First-principles data

vapor-phase protonolysis of Ir(acac)(CO)2 with PH3, yielding Ir(PH2)(CO)2 + 4-hydroxypent-3-en-2-one, Hacac: acetylacetone (enol), acac: acetylacetonate by ωB97X-D3(BJ) → entropy of reaction at 298 K and 1 bar 47.9 J/(mol K), reaction zero-point energy change ΔE_ZPE 5.8 kJ/mol
monoclinic HfO2 in P21/c, yttrium substitutional on hafnium complexed with a tungsten substitutional on hafnium, charge -1, spin 1, about C1 symmetry, nucleus: O with 2 Hf at 2.04 to 2.10 Å and 1 W at 2.07 Å, 2.07 Å from the atom with the most spin by r²SCAN on HSE06 geometries → ¹⁷O nuclear quadrupole coupling e²Qq/h -2.79 MHz, Voronoi atomic spin population ρ 0.084 electrons
ZB GaAs, zirconium substitutional on gallium, net magnetization 0 μB (q = +1), 1 μB (q = 0) by HISS (remark: this method missed its lab check) → donor level (0/1+) above Ev 1.11 eV, donor level (0/1+) below Ec 0.61 eV
the reaction CH2CCC* → CHCCC* + H* on Sc/Si-terminated ScSi(010) (axes c < a < b) by RPBE//rev-vdW-DF2 (remark: not checked against measurements) → ΔE of reaction with adsorbates at infinite separation 0.35 eV
ordered Mg0.25Zn0.75Se in P-43m, silver substitutional on magnesium, ordered phase of the alloy by DFT-HSE06 → highest stable charge q 1 e, minimum stable charge state -1 e
amorphous In-Ga-Zn oxide (In:Ga:Zn = 10:1:1), O atom (bonded to 3 In; 3.47 Å from the defect) at an O vacancy with one H 2.5 Å away (charge -1; as H on metal; the missing O was bonded to 2 In and 1 Ga; the metals nearest to the vacant site are In at 1.4 Å, Ga at 1.6 Å, In at 2.2 Å, In at 3.2 Å and In at 3.5 Å) by LAK on r²SCAN geometries (remark: such values missed their lab check; a learned potential made the glass; metals trap two of the electrons, and in HSE06 such forms are almost never as stable as charge +1) → ¹⁷O C_Q 4.26 MHz
individual P atom on the (0001) surface of Zr by transition-state theory on PBEsol (remark: the same calculation in r2SCAN+rVV10 missed its lab check on barriers) → rate constant k_hop(25 °C) per path, easiest direction 1.5e+08 s⁻¹, rate constant k_hop(100 °C) per path, easiest direction 1.2e+09 s⁻¹, rate constant k_hop(250 °C) per path, easiest direction 1.4e+10 s⁻¹, rate constant k_hop(400 °C) per path, easiest direction 5.5e+10 s⁻¹
amorphous Ga-Zn-O with Ga:Zn = 5:1, Zn atom (bonded to 4 O at 1.93 to 2.07 Å), quenched sample no. 4, free of defects by HSE06 on r²SCAN geometries (remark: such values missed their lab check; a learned potential made the glass) → C_Q (e²qQ/h) of ⁶⁷Zn 20.7 MHz
α-cristobalite SiO2(101) surface with 4.9 single silanol groups per nm², surface O atom (bonded to Si; 2.8 Å below the adsorbate-free surface's top heavy atom) beside adsorbed atomic F, θ = 0.61 nm⁻² by HSE06 ΔSCF on r²SCAN+rVV10 geometries (remark: its lab check passed, but had no case like this; at best metastable, as a reacted form is lower; a bond of the surface opens; less sure, as electrons probably drifted into a level that the hole pulls down; about the mean of a spin-split line) → BE(O 1s) relative to E_vac of the surface prior to adsorption (single-line experimental calibration) 537.30 eV, O 1s core-level shift with respect to the substrate line -0.65 eV
4H-SiC in P63mc, F on C's site next to Si on C's site, in its lowest form at each charge by DFT-r2SCAN (remark: not checked against measurements) → defect relaxation volume for q = 0 20.8 Å³, rate of change of formation energy with (001) in-plane biaxial tensile strain at charge 0 -313 meV/%, dE_f/dε for uniaxial stress ∥ [100] (ε > 0 in tension, q = 0, min. over orientations) -205 meV/%, highest slope of formation energy vs. tensile strain among defect orientations, uniaxial stress along [100], charge 0 10 meV/%
gas-phase dissociative electron attachment e⁻ + InH(NMe3) → In(NMe3)⁻ (as loosely held pieces) + H by B2GP-PLYP-D3(BJ)//ωB97X-D3(BJ) (remark: not checked against measurements; another form is lower in this method) → thermochemical threshold at 0 K 2.59 eV
HfAl2O5 with an amorphous structure, reaction Hf-O + NH3 → Hf-NH2 + H-O of one molecule with one Hf-O bond, averaged over 2 representative bonds by r²SCAN on r²SCAN+rVV10 geometries (remark: barely checked against measurements; a learned potential made the glass; probably about 0.2 eV too low, to judge by coupled cluster on molecules; the search is unsure in glasses with a metal; the molecule may have easier ways to react; at some sites the attacked bond doesn't fully break) → energy of the transition state with respect to the separated reactants (free molecule and glass) 2.74 eV
AlN (wurtzite), Mg content 4.17% and Ge content 4.17% of cation sites, zero stress, single Al44Mg2Ge2N48 SQS, lowest-energy unconstrained switching path found, 48 f.u. reversed by DFT-PBEsol (remark: not checked against measurements) → polarization reversal barrier 88.8 meV per formula unit
Ti diffusion along the Σ13 (31-40)[0001] symmetric tilt grain boundary in hcp Ru by DFT-PBEsol (remark: the same calculation in r2SCAN missed its lab check; may depend on the cell's width) → migration activation energy Em of interstitial(cy) Ti parallel to [5-720] 2.35 eV
MgO in Fm-3m, boron substitutional on oxygen, 1×10^20 uncharged defects per cm³, each with 3 unpaired electrons by PBEsol (partly with r²SCAN force constants) + T-matrix and Boltzmann transport (remark: the same calculation in r2SCAN missed its lab check; leaves out scattering by the defect's spin or reorientation) → κL (300 K, boundary MFP 20 nm) 17.3 W/(m·K), κL (300 K, boundary MFP 100 nm) 27.8 W/(m·K), κL (300 K, boundary MFP 1000 nm) 37.5 W/(m·K)
(0001) surface of β-Si3N4 bearing 6.0 NH2 and 6.0 NH per square nanometer, band of the umbrella of CH3 bonded to C (mixed with the wag of CH2 bonded to C and N; one mode per cell) at the reacting site after the step N-Hf(NH2)(NEtMe)2* + NH3 → N-Hf(NH2)2(NEtMe)* + HNEtMe (earlier: Hf(NEtMe)4 binds at N-H and loses NEtMe as HNEtMe, then NH3 replaces the grafted group's NEtMe with NH2, releasing HNEtMe), 1.5 nm² per periodic cell by r²SCAN+rVV10 (remark: such values missed their lab check in r2SCAN+rVV10; the product may have lower forms) → harmonic vibrational wavenumber ν̃ 1365 cm^-1
a Ge dangling bond (backed by three Ge) with added F near the interface of GeO2 on Ge(001), 1.5 Å into the Ge from interface 2 by DFT-HSE06 (remark: one site in one model) → total spin moment in charge state 0 0.00 μ_B, nearest-neighbour distance of the F atom (F–Ge), q = 0 1.776 Å, IAO charge on the fluorine atom (q = 0) -0.54 e
β-Ga2O3 (010) surface without adsorbates, I atom (bonded to Ga of the surface) of reacted SiH2I2 (split into SiH2 (on O) and 2 × I (on Ga)), θ = 0.73 nm⁻² by HSE06 ΔSCF on r²SCAN+rVV10 geometries (remark: its lab check passed, but had no case like this; the surface is metastable, as it has a lower form; other products may be lower) → BE(I 3d5/2) relative to E_vac of the surface prior to adsorption (single-line experimental calibration) 625.09 eV
gaseous PCl2(NiPr2), name: dichloro(diisopropylamino)phosphine by ωB97X-D3(BJ) → center–ligand internuclear distance R(P–Cl) 2.080 Å, r(P-N) 1.644 Å, angle Cl-P-Cl 97 deg, bond angle ∠(Cl–P–N) 103 deg
bare Co(0001), surface Co atom (bonded to 9 Co, and to F of the adsorbate; 0.1 Å above the adsorbate-free surface's top heavy atom; one of 6 alike) beside intact adsorbed WF6, coverage 1.19 per nm² by r²SCAN on r²SCAN+rVV10 geometries (remark: partly dissociated, with a bond stretched by over 18%) → ground-state Bader charge of Co 0.14 e, Q_Bader of Co (final state, incl. core-hole charge) 0.02 e, ground-state spin moment on the cobalt atom 1.84 μ_B, local spin moment of Co in the presence of the core hole 0.53 μ_B
W(110)/a-Al2O3/W(110) stack with 6.2 extra O atoms per nm², O atom (bonded to 1 Si at 1.66 Å and 3 Al at 1.96 to 2.05 Å; bonded to the added Si; 3.2 Å into the amorphous Al2O3 from the electrode's outer plane) at Si on Al's site (3.1 Å into the amorphous Al2O3 from the electrode's outer plane) in a stack by LAK ΔSCF on r²SCAN geometries (remark: atoms' shifts narrowly missed their lab check; one small model of the interface; the stack has a lower, rebuilt form; includes a wider rearrangement of the stack; the oxide's binding energies are probably too high) → O 1s core-electron binding energy (CEBE) from the Fermi level, with one-line calibration to experiment 533.19 eV
MgAl2O4 with an amorphous structure, one H2O molecule, most favorable site in one cell, center to nearest glass atom 1.85 Å before insertion, shortest contact after insertion 1.48 Å for H–O, no thermal motion by r²SCAN+rVV10 (remark: a learned potential made the glass; bonds of the glass change; for the intact gas, which may also react with the glass) → rigid-host harmonic ω_max of the guest 3440 cm^-1, 2nd highest harmonic vibrational wavenumber of the guest in the rigid glass 2560 cm^-1, 3rd largest harmonic wavenumber of the guest species with the host immobilized 1610 cm^-1, harmonic vibrational frequency of the guest's 4th highest mode with the glass atoms frozen 1070 cm^-1, harmonic vibrational frequency of the guest's 5th highest mode with the glass atoms frozen 890 cm^-1, harmonic vibrational frequency of the guest's 6th highest mode with the glass atoms frozen 850 cm^-1
second intermediate in the aqueous cleavage of the Si-Si bond of SiF3-SiH3 (a cluster model of silicon) by water (helped by NH3), 3 further explicit waters, etchant at 1 mol/L, associative path; at this point: with the bond broken and a new group on the center by B3LYP-D4/C-PCM → Si–Si distance to the leaving group 4.184 Å, Si-O bond length (entering group) 1.581 Å, angle of the new bond relative to the bond to the leaving group 85 deg
Zr-substituted tetragonal WSi2(112) (Si-terminated, one Si → Zr, site depth 4.4 Å) by rev-vdW-DF2 (remark: this method missed its lab check on pure metals) → substitution energy E_sub (Zr on the Si site, elemental solid reference states) 1.31 eV
the aqueous cleavage of the Al-N bond of AlCl2(H2O)-NH2 (a cluster model of AlN) by OH⁻, 3 further explicit waters, etchant at 1 mol/L, hydrolysis by ωB97M-V/SMD//B3LYP-D4 (remark: this method missed its lab check; the metal has fewer neighbors than in many solids, so may react far more easily than its film; the metal may hold too few waters; ωB97M-V's barriers on metals are below measured ones) → electronic part (gas phase) of the Gibbs activation barrier at 25 °C 39.1 kJ/mol, ΔΔG‡_solv (continuum model, 25 °C) 0.6 kJ/mol, ZPE correction to the activation free energy at 25 °C -8.5 kJ/mol, thermal enthalpy contribution to the Gibbs free energy of activation at 25 °C 1.0 kJ/mol, entropy term (-TΔS) of the free energy barrier at 25 °C -2.6 kJ/mol
amorphous In-Zn oxide (In:Zn = 5:1), O atom (bonded to 4 In; 3.22 Å from the defect) at interstitial H (charge -1; as a hydroxyl; nearest metals Zn at 2.4 Å, Zn at 2.4 Å, Zn at 2.5 Å, In at 2.5 Å and In at 3.1 Å) by DFT-r2SCAN (remark: not checked against measurements; a learned potential made the glass; metals trap two of the electrons, and in HSE06 such forms are almost never as stable as charge +1; includes a lasting rearrangement of the glass; without the cell's charged background, about 0.2 eV higher per unit of positive charge; with the core hole its sign may differ) → O 1s XPS binding energy shift (initial-state approximation) referenced to the mean of all O sites in the defect-free film -0.46 eV, initial-state O 1s core-level shift (CLS) from the same atom's binding energy in the pristine structure -0.29 eV
bare W(110), etch step CH3F(g) → CH3 (on 3 W) + F (on 1 W) (CH3F breaking its C-F bond), 1.13 nm² cell by RPBE//r²SCAN+rVV10 (remark: not checked against measurements; its electronic state is in doubt) → ΔE_ads before reaction (negative if bound) 0.13 eV
Si-O bond-breaking step in wet etching of Zr silicate by aqueous H3PO4 (cluster model SiF3-OZr(OH)3), 3 added explicit waters, c(etchant) = 1 mol/L, along the associative path by LC-ωPBE-D3(BJ)/SMD//B3LYP-D4 (remark: this method missed its lab check; rough, as its top isn't a saddle; the metal has fewer neighbors than in many solids, so may react far more easily than its film; the metal may hold too few waters; forms with a further bridge, which can be much lower, were left out) → Gibbs free energy barrier at 25 °C (largest rise from the reactants or any preceding minimum) 64.0 kJ/mol, lg(k/s⁻¹) per bond from Eyring theory at 25 °C and c(etchant) = 1 mol/L 1.6
Cl atom on Si-terminated IrSi(011) with axes b < a < c and an existing Cl coverage of 8.9 nm⁻², slab cell with a surface area of 1.57 nm² by rev-vdW-DF2 (remark: this method missed its lab check on clean surfaces) → surface binding energy of the adsorbate, Eb (negative if bound) -2.65 eV, change in E_ads with respect to the pristine surface (positive = less strongly bound) 1.00 eV
fragmentation of surface-bound SiH3SiH2SiH2 into SiH3SiH2 and SiH2 adsorbates on NiSi(010) (Ni and Si in the terminating layer, unit cell edges b < a < c) by r²SCAN+rVV10//rev-vdW-DF2 (remark: the same calculation in rev-vdW-DF2 missed its lab check; an adsorbate has partly split; the barrier may be far too high, as the path may not begin at the reactant's lowest pose) → activation energy (Ea) relative to the adsorbed reactant state 0.69 eV
an extra P atom in amorphous WSi2, relaxed from the largest voids, mean over sites by PBEsol on r²SCAN geometries (remark: the same calculation in r2SCAN missed its lab check; a learned potential made the glass; single hops understate the barrier to diffusion) → lowest hopping barrier (single jump) 1.08 eV, E_sol(TS) of the lowest-barrier hop, ref. bulk P 0.98 eV
bilayer of SnSSe (S-Sn-Se from the bottom) on SnSSe (Se-Sn-S from the bottom) in AcB AcB stacking, atomic planes listed from the bottom, A/B/C for anions and a/b/c for cations by rev-vdW-DF2 (remark: not checked against measurements) → interlayer shear mode frequency in the rigid-layer approximation 21.7 cm^-1, layer-breathing phonon frequency with the layers treated as rigid 28.7 cm^-1